DFT results

## Mg4PdIn in I422
HSE12s+SOC results
cell volume per atom: 21.1 Å^3/atom

## ilmenite lithium niobate, +1% biaxial strain in the (0001) plane, other dimensions held
PET-OMat-S (machine-learned potential) results
strain energy per atom: 2.023 meV/atom
half-trace of the in-plane stress tensor (compression negative): 2.775 GPa

## MgPtZn in Amm2
OFR2 results
remark: doubtful: it includes the strain energy of another functional's geometry
E_form: -0.57 eV/atom

## NaLi3Cl2I2 in C2
r2SCAN results
computed electronic band gap: 4.73 eV